{"formula": "monoclinic HfO2", "sg": "P21/c", "case": "Ca on Hf's site next to N on O's site", "xc": "DFT-r2SCAN", "transition level above valence band (+3/+2) [eV]": 0.17, "transition level above valence band (+2/+1) [eV]": 0.83, "transition level above valence band (+1/0) [eV]": 1.27, "transition level above valence band (0/-2) [eV]": 1.60, "transition level above valence band (-2/-3) [eV]": 1.78}
{"formula": "rhombohedral tin sesquioxide", "sg": "R-3, No. 148", "case": "V_O", "xc": "DD-RSH-CAM", "remark": "further charges may be stable", "transition level above valence band (+2/0) [eV]": 1.00, "transition level below conduction band (+2/0) [eV]": 2.88, "transition level above valence band (0/-1) [eV]": 2.86, "transition level below conduction band (0/-1) [eV]": 1.02, "transition level above valence band (-1/-2) [eV]": 3.16, "transition level below conduction band (-1/-2) [eV]": 0.72}